Simulation summary

Task: estimate the r2SCAN result for AgCdGaSiP2S2 (P-421m).
Answer: net magnetic moment μ 0.00 μB/atom

Q: What does r2SCAN give for hexagonal ScOs<sub>2</sub> (P6<sub>3</sub>/mmc, hexagonal)?
A: The spin polarization P of the electric current (P < 0 for minority spin) is 0.00 %.

Q: What does r²SCANh give for monoclinic Pb<sub>4</sub>Zr<sub>3</sub>TiO<sub>12</sub> (Pm, monoclinic) (remark: without LO-TO splitting)?
A: The highest-frequency Γ mode without LO–TO splitting is 785 cm⁻¹.

Q: What does r2SCAN give for Y6Al2O (Fm-3m) (spin-orbit: if heavy)?
A: The logarithmic moment ω<sub>log</sub> of the Eliashberg spectral function at the r2SCAN level, after any spin-orbit correction is 14.4 meV, the intrinsic London penetration depth from r²SCAN, with any correction for spin-orbit coupling is 77 nm, the ξ<sub>clean</sub> (r²SCAN, incl. spin-orbit coupling correction, if any) is 176 nm, the relative width of the superconducting gap distribution on the Fermi surface in r2SCAN, with any spin-orbit coupling correction is 50 % and the product λ⟨ω²⟩ of EPC constant and mean square phonon frequency in r2SCAN, with any SOC correction is 210 meV².

Task: estimate the r²SCAN+U result for rhombohedral Ni<sub>2</sub>Ge<sub>3</sub>O<sub>8</sub> (R-3m, rhombohedral).
Answer: net magnetic moment μ 0.00 μB/atom

Task: estimate the r²SCAN+rVV10 result for orthorhombic YBeGe<sub>2</sub>(131) surface (Cmcm, orthorhombic).
Answer: E<sub>vac</sub> − E<sub>F</sub> 4.08 eV

Q: What does r2SCAN give for tetragonal Sr<sub>4</sub>TiNb<sub>3</sub>O<sub>12</sub> (P4/mmm, tetragonal)?
A: The enthalpy of formation is -3.19 eV per atom.

Q: What does DD-r²SCANH with spin-orbit coupling give for monoclinic Ge<sub>2</sub>B<sub>2</sub>O<sub>7</sub> (C2/m, monoclinic)?
A: The E<sub>g</sub>^dir − E<sub>g</sub> (DD-r2SCANH) is 0.21 eV.

Q: What does HSE06 give for monoclinic Ag<sub>6</sub>Sn<sub>3</sub>Ge<sub>3</sub>Si<sub>4</sub>P<sub>12</sub> (Cm, monoclinic)?
A: The calculated VBM–CBM gap is 0.54 eV.

Task: estimate the r2SCAN result for rhombohedral Ir<sub>3</sub>Bi<sub>2</sub>SeS(0001) surface (R3m, rhombohedral).
Answer: E<sub>surf</sub> 0.29 J m-2

Q: What does r2SCAN give for tetragonal MgAuAl (P4/nmm, tetragonal)?
A: The width of the photon-energy interval showing hyperbolic behaviour is 0.00 eV, the CIELAB chroma C*<sub>ab</sub> is 11, the L* is 83, the CIELAB a* is 9, the color coordinate b* is 5 and the lowest plasma energy E<sub>p</sub> over electric-field directions is 5.42 eV.

Q: What does HSE06 give for tetragonal PtSnO<sub>4</sub> (P-42<sub>1</sub>m, tetragonal)?
A: The calculated VBM–CBM gap is 2.42 eV.

Q: What does r²SCAN+rVV10 give for cubic NbNOF<sub>6</sub>(310) surface (I2<sub>1</sub>3, cubic)?
A: The E<sub>surf</sub> is 0.21 J m-2.

Q: What does r2SCAN give for orthorhombic Be<sub>2</sub>GeO<sub>4</sub> (Pmn2<sub>1</sub>, orthorhombic)?
A: The enthalpy of formation is -2.40 eV per atom.

Q: What does r²SCAN, with independent particles give for hexagonal LaIr<sub>3</sub>B<sub>2</sub> (P6/mmm, hexagonal)?
A: The 193 nm k value of the film is 1.94, the optical constant n of the film at a wavelength of 193 nm is 2.15 and the film thickness required to reach an optical density of 3 at 193 nm is 54 nm.

Task: estimate the HSE06 result for ScAlO3 perovskite (Pnma) (temperature: 300, grain: 20).
Answer: largest principal value of the lattice thermal conductivity tensor at 300 K (HSE06, phonon BTE) 11.76 W/m-K, HSE06-BTE average κ<sub>lat</sub> at 300 K with no isotope scattering 10.93 W/m-K, HSE06-BTE ratio of four-phonon to total scattering for heat-conducting modes at T = 300 K 7.7 %, phonon mean free path at 50% cumulative lattice thermal conductivity at 300 K (BTE, HSE06) 38.4 nm, lattice thermal conductivity along the a axis at 300 K from the Boltzmann transport equation with HSE06 10.79 W/m-K and lattice thermal conductivity along the b axis at 300 K from the Boltzmann transport equation with HSE06 10.14 W/m-K